DFT results

[r2SCAN+rVV10] PdSe2O5 (C2/c), Sb dopant on a Se site, 1 in 8: a-axis length = 12.34 angstrom, b = 5.485 angstrom, c-axis lattice parameter = 7.272 angstrom, ⟨d_NN⟩ (dopant site, 3-fold coordination) = 1.985 angstrom, volumetric strain based on volume per atom = 1.405 %
[r2SCAN meta-GGA] BaLa5Sb6 (C2/m): a-axis length = 8.126 angstrom, b = 14.10 angstrom, c-axis lattice parameter = 8.138 angstrom, D_calc = 5.907 g/cm^3, ⟨d_NN⟩ = 3.255 angstrom, conventional-cell β = 109.5 °
[HSE06 hybrid DFT] AlAsO4 (P21), Sb dopant on an As site, 1 in 8: a-axis length = 5.191 angstrom, b = 8.718 angstrom, c-axis lattice parameter = 5.268 angstrom, ⟨d_NN⟩ (dopant site, 4-fold coordination) = 1.844 angstrom, volumetric strain based on volume per atom = 1.444 %
[rev-vdW-DF2] ordered W0.25Mo0.75Se0.75Te1.25 (P3m1): a-axis length = 3.448 angstrom, c-axis lattice parameter = 27.36 angstrom
[r2SCAN meta-GGA] Sr2SnO4 (P42/ncm), Na dopant on a Sr site, 1 in 8: a-axis length = 5.766 angstrom, c-axis lattice parameter = 12.48 angstrom, ⟨d_NN⟩ (dopant site, 7-fold coordination) = 2.687 angstrom, volumetric strain based on volume per atom = -0.403 %
[r2SCAN meta-GGA] monoclinic Cu2SiS3 (Cc): a-axis length = 6.307 angstrom, b = 11.10 angstrom, c-axis lattice parameter = 6.289 angstrom, conventional-cell β = 108.3 °; vs measured: a = 5.29, c = 10.156 Å (low-temperature form, 298 K, on the paper's own axes)
[r2SCAN meta-GGA] CsK2CoO2 (I4/mmm), Rb dopant on a Cs site, 1 in 5: a-axis length = 5.267 angstrom, c-axis lattice parameter = 9.660 angstrom, ⟨d_NN⟩ (dopant site, 2-fold coordination) = 3.085 angstrom, volumetric strain based on volume per atom = -0.633 %
[DFT (PBEsol)] h-Fe3O4 (Cmcm), C dopant on an O site (site 2 of 3), 1 in 24: a-axis length = 2.732 angstrom, b = 9.595 angstrom, c-axis lattice parameter = 9.833 angstrom, ⟨d_NN⟩ (dopant site, 4-fold coordination) = 1.898 angstrom, volumetric strain based on volume per atom = -1.354 %